With r²SCAN+D4, we obtain for C<sub>16</sub>H<sub>11</sub>ITe [P1] an electron effective mass m* of 1.66 m₀. With rev-vdW-DF2, we obtain for Ga<sub>4</sub>Te<sub>2</sub>SeS [R3m] (remark: doubtful: the gap is so narrow that the bands may be inverted) an electron effective mass m* of 0.08 m₀. With r2SCAN, we obtain for Sn<sub>2</sub>Pb<sub>3</sub>Se<sub>2</sub>Te<sub>3</sub> [C2/m] (remark: doubtful) an electron effective mass m* of 0.14 m₀. Calculations on Sn<sub>2</sub>MgBaO<sub>6</sub> [R3] with PBEsol yield an electron effective mass m* of 0.28 m₀. Calculations on ScGe<sub>2</sub>BiTe<sub>5</sub> [P3m1] (-3% biaxial strain in the (0001) plane, other dimensions held) with GLLB-SC yield an electron effective mass m* of 1.30 m₀. Calculations on KSbCl<sub>4</sub> [C2/m] with r²SCAN+D3(BJ) (remark: doubtful) yield an electron effective mass m* of 0.79 m₀. Calculations on Ti<sub>2</sub>In<sub>2</sub>O<sub>7</sub> [C2/m] with mBJ (remark: doubtful) yield an electron effective mass m* of 1.98 m₀. Calculations on AlGa<sub>2</sub>P<sub>3</sub> [Cm] (at 1 GPa) with WC (remark: doubtful) yield an electron effective mass m* of 0.28 m₀. With r²SCAN+rVV10, we obtain for CaPbTl2Se2Cl2 [R3m] an electron effective mass m* of 0.53 m₀. Calculations on Ga<sub>2</sub>SiSe [I-42d] with HLE16 yield an electron effective mass m* of 0.11 m₀. Calculations on TiSSe<sub>4</sub>O<sub>12</sub> [P-1] with PBEsol yield an electron effective mass m* of 0.99 m₀. With HSE06+D3(BJ), we obtain for C<sub>7</sub>H<sub>5</sub>Br<sub>2</sub>NO<sub>2</sub> [P-1] (remark: doubtful) an electron effective mass m* of 4.94 m₀. With HSE06+D3, we obtain for Xe [P6<sub>3</sub>/mmc] an electron effective mass m* of 0.45 m₀. With LDA, we obtain for ZrPtS4 [P2/m] (+2% biaxial strain in the (100) plane) an electron effective mass m* of 0.44 m₀. Calculations on NbAlLu<sub>2</sub>O<sub>7</sub> [Cm] with r2SCAN (remark: doubtful) yield an electron effective mass m* of 2.74 m₀. Calculations on FeNaRb<sub>2</sub>Br<sub>6</sub> [Fm-3m] (on the lattice of Cs2NaFeBr6) with PBEsol (remark: doubtful) yield an electron effective mass m* of 2.22 m₀.